Computed values

the gas-phase protolysis SiH2Cl2 + PH3 → PH2SiHCl2 + H2 by ωB97M-V//ωB97X-D3(BJ) → Eckart tunneling correction factor for the highest transition state at 100 °C 13, Eckart tunneling correction factor for the highest transition state at 200 °C 3.5, Eckart tunneling correction factor for the highest transition state at 300 °C 2.2, Eckart tunneling correction factor for the highest transition state at 400 °C 1.7
vapor-phase conversion of RuCl4 into RuH(OH)Cl4 via H2O oxidative addition by ωB97M-V//ωB97X-D3(BJ) (remark: spin-contaminated) → tunneling factor κ from the Eckart model at 100 °C for the triplet pathway's highest transition state 1, tunneling factor κ from the Eckart model at 200 °C for the triplet pathway's highest transition state 1, tunneling factor κ from the Eckart model at 300 °C for the triplet pathway's highest transition state 1, tunneling factor κ from the Eckart model at 400 °C for the triplet pathway's highest transition state 0.99
protonolysis reaction SiHCl3(g) + CH3CH2OH(g) → SiHCl2OCH2CH3(g) + HCl(g) by ωB97M-V//ωB97X-D3(BJ) → Eckart tunneling correction factor for the highest transition state at 100 °C 1, Eckart tunneling correction factor for the highest transition state at 200 °C 1, Eckart tunneling correction factor for the highest transition state at 300 °C 1, Eckart tunneling correction factor for the highest transition state at 400 °C 1
the gas-phase silylation Rh(hfac)(CO)2 + SiH2Cl2 → Rh(SiHCl2)(CO)2 + Hhfac, Hhfac: hexafluoroacetylacetone (enol), hfac: hexafluoroacetylacetonate by ωB97M-V//ωB97X-D3(BJ) → Eckart tunneling correction factor for the highest transition state at 100 °C 1, Eckart tunneling correction factor for the highest transition state at 200 °C 1, Eckart tunneling correction factor for the highest transition state at 300 °C 1, Eckart tunneling correction factor for the highest transition state at 400 °C 1
the gas-phase protolysis Ti(CH3CH(CH3)O)4 + N2H4 → Ti(CH3CH(CH3)O)3(NH2NH) + CH3CH(CH3)OH by ωB97M-V//ωB97X-D3(BJ) → Eckart tunneling correction factor for the highest transition state at 100 °C 1, Eckart tunneling correction factor for the highest transition state at 200 °C 1, Eckart tunneling correction factor for the highest transition state at 300 °C 1, Eckart tunneling correction factor for the highest transition state at 400 °C 1
gas-phase ligand-exchange reaction MoO(CH3)3Cl + Al(CH3)3 → MoO(CH3)4 + Al(CH3)2Cl by ωB97M-V//ωB97X-D3(BJ) → Eckart tunneling correction factor for the highest transition state at 100 °C 1, Eckart tunneling correction factor for the highest transition state at 200 °C 1, Eckart tunneling correction factor for the highest transition state at 300 °C 1, Eckart tunneling correction factor for the highest transition state at 400 °C 1
gas-phase addition WO2Cl2 + SiH3N(CH3)2 → WO(N(CH3)2)(SiH3O)Cl2 by ωB97M-V//ωB97X-D3(BJ) → Eckart tunneling correction factor for the highest transition state at 100 °C 1, Eckart tunneling correction factor for the highest transition state at 200 °C 1, Eckart tunneling correction factor for the highest transition state at 300 °C 1, Eckart tunneling correction factor for the highest transition state at 400 °C 1
the gas-phase abstraction SiH2I2 + CF3 → SiHI2 + CHF3 by ωB97M-V//ωB97X-D3(BJ) → Eckart tunneling correction factor for the highest transition state at 100 °C 1.5, Eckart tunneling correction factor for the highest transition state at 200 °C 1.3, Eckart tunneling correction factor for the highest transition state at 300 °C 1.2, Eckart tunneling correction factor for the highest transition state at 400 °C 1.1